Simulation summary

1. reaction Mo((CH3)3CN)2Cl2(g) + 1/2 N2H4(g) → Mo(s) + 2 CH3C(CH2)CH3(g) + H2(g) + 3/2 N2(g) + 2 HCl(g): rev-vdW-DF2 (remark: this method missed its lab check, putting depositions too far uphill) ΔEel for the reaction 2.84 eV, free energy of reaction, ΔGr, at 200 °C and a partial pressure of 1 bar for each gas -1.26 eV, free energy of reaction, ΔGr, at 300 °C and a partial pressure of 1 bar for each gas -1.98 eV, free energy of reaction, ΔGr, at 400 °C and a partial pressure of 1 bar for each gas -2.70 eV
2. the reaction Rh(acac)(cod)(g) + 25/2 H2(g) → Rh(s) + 2 CO(g) + 11 CH4(g), acac: acetylacetonate, cod: 1,5-cyclooctadiene: RPBE//rev-vdW-DF2 (remark: this method missed its lab check, putting depositions too far uphill) ΔEel for the reaction -10.23 eV, free energy of reaction, ΔGr, at 200 °C and a partial pressure of 1 bar for each gas -9.70 eV, free energy of reaction, ΔGr, at 300 °C and a partial pressure of 1 bar for each gas -9.90 eV, free energy of reaction, ΔGr, at 400 °C and a partial pressure of 1 bar for each gas -10.05 eV
3. the reaction 5/4 Mo3Si(s) + MoF5(g) → 19/4 Mo(s) + 5/4 SiF4(g): r2SCAN+rVV10//rev-vdW-DF2 (remark: this method missed its lab check, putting depositions too far uphill) ΔEel for the reaction -4.13 eV, free energy of reaction, ΔGr, at 200 °C and a partial pressure of 1 bar for each gas -4.03 eV, free energy of reaction, ΔGr, at 300 °C and a partial pressure of 1 bar for each gas -4.02 eV, free energy of reaction, ΔGr, at 400 °C and a partial pressure of 1 bar for each gas -4.00 eV
4. reaction Ru(C6H6)(tmm)(g) + 4 O2(g) → Ru(s) + C6H6(g) + 4 CO2(g) + 3 H2(g), tmm: trimethylenemethane: RPBE//rev-vdW-DF2 (remark: this method missed its lab check, putting depositions too far uphill) ΔEel for the reaction -17.21 eV, free energy of reaction, ΔGr, at 200 °C and a partial pressure of 1 bar for each gas -19.27 eV, free energy of reaction, ΔGr, at 300 °C and a partial pressure of 1 bar for each gas -19.62 eV, free energy of reaction, ΔGr, at 400 °C and a partial pressure of 1 bar for each gas -19.97 eV
5. the reaction Rh(C2H4)2Cp(g) + Al(CH3)3(g) + 20/17 H2(g) → RhAl(s) + 19/17 CpH(g) + 2 C2H4(g) + 41/17 CH4(g): rev-vdW-DF2 (remark: this method missed its lab check, putting depositions too far uphill) ΔEel for the reaction -3.13 eV, free energy of reaction, ΔGr, at 200 °C and a partial pressure of 1 bar for each gas -4.38 eV, free energy of reaction, ΔGr, at 300 °C and a partial pressure of 1 bar for each gas -4.66 eV, free energy of reaction, ΔGr, at 400 °C and a partial pressure of 1 bar for each gas -4.93 eV
6. reaction Ir(acac)3(g) + 9 NH3(g) → Ir(s) + 9 HCN(g) + 6 CO(g) + 39/2 H2(g), acac: acetylacetonate: rev-vdW-DF2 (remark: this method missed its lab check, putting depositions too far uphill) ΔEel for the reaction 28.12 eV, free energy of reaction, ΔGr, at 200 °C and a partial pressure of 1 bar for each gas 7.02 eV, free energy of reaction, ΔGr, at 300 °C and a partial pressure of 1 bar for each gas 3.63 eV, free energy of reaction, ΔGr, at 400 °C and a partial pressure of 1 bar for each gas 0.21 eV
7. reaction Ti(N(CH3)2)4(g) + 3/2 [AlCl3]2(g) + 5/2 H2(g) → Al3Ti(s) + 4 CH3NCH2(g) + 9 HCl(g): RPBE//rev-vdW-DF2 (remark: this method missed its lab check, putting depositions too far uphill) ΔEel for the reaction 14.03 eV, free energy of reaction, ΔGr, at 200 °C and a partial pressure of 1 bar for each gas 7.83 eV, free energy of reaction, ΔGr, at 300 °C and a partial pressure of 1 bar for each gas 6.69 eV, free energy of reaction, ΔGr, at 400 °C and a partial pressure of 1 bar for each gas 5.55 eV
8. the reaction TiCl4(g) + 4 SiH2Cl2(g) → TiSi2(s) + 2 SiCl2(g) + 8 HCl(g): RPBE//rev-vdW-DF2 (remark: this method missed its lab check, putting depositions too far uphill) ΔEel for the reaction 8.63 eV, free energy of reaction, ΔGr, at 200 °C and a partial pressure of 1 bar for each gas 5.30 eV, free energy of reaction, ΔGr, at 300 °C and a partial pressure of 1 bar for each gas 4.66 eV, free energy of reaction, ΔGr, at 400 °C and a partial pressure of 1 bar for each gas 4.01 eV
9. the reaction 9/4 RhSi(s) + SiH3Cl(g) → 3/4 Rh3Si4(s) + 1/4 SiCl4(g) + 3/2 H2(g): optB88-vdW//rev-vdW-DF2 (remark: not checked against measurements) ΔEel for the reaction -0.14 eV, free energy of reaction, ΔGr, at 200 °C and a partial pressure of 1 bar for each gas -0.47 eV, free energy of reaction, ΔGr, at 300 °C and a partial pressure of 1 bar for each gas -0.52 eV, free energy of reaction, ΔGr, at 400 °C and a partial pressure of 1 bar for each gas -0.59 eV
10. the reaction Pt(PF3)4(g) + 1/2 Si2H6(g) → PtSi(s) + 4 PF3(g) + 3/2 H2(g): r2SCAN+rVV10//rev-vdW-DF2 (remark: this method missed its lab check, putting depositions too far uphill) ΔEel for the reaction 0.90 eV, free energy of reaction, ΔGr, at 200 °C and a partial pressure of 1 bar for each gas -2.15 eV, free energy of reaction, ΔGr, at 300 °C and a partial pressure of 1 bar for each gas -2.71 eV, free energy of reaction, ΔGr, at 400 °C and a partial pressure of 1 bar for each gas -3.27 eV
11. reaction WOCl4(g) + 5/2 Si2H6(g) → WSi2(s) + 2 SiCl2(g) + SiO(g) + 15/2 H2(g): r2SCAN+rVV10//rev-vdW-DF2 (remark: this method missed its lab check, putting depositions too far uphill) ΔEel for the reaction 1.47 eV, free energy of reaction, ΔGr, at 200 °C and a partial pressure of 1 bar for each gas -2.82 eV, free energy of reaction, ΔGr, at 300 °C and a partial pressure of 1 bar for each gas -3.63 eV, free energy of reaction, ΔGr, at 400 °C and a partial pressure of 1 bar for each gas -4.44 eV
12. reaction Ir(C2H4)2Cp(g) + 4 AlH(CH3)2(g) → IrAl(s) + AlCp(g) + 2 Al(CH3)3(g) + 2 C2H4(g) + H2(g) + 2 CH4(g): RPBE//rev-vdW-DF2 (remark: this method missed its lab check, putting depositions too far uphill) ΔEel for the reaction -4.50 eV, free energy of reaction, ΔGr, at 200 °C and a partial pressure of 1 bar for each gas -5.84 eV, free energy of reaction, ΔGr, at 300 °C and a partial pressure of 1 bar for each gas -6.15 eV, free energy of reaction, ΔGr, at 400 °C and a partial pressure of 1 bar for each gas -6.44 eV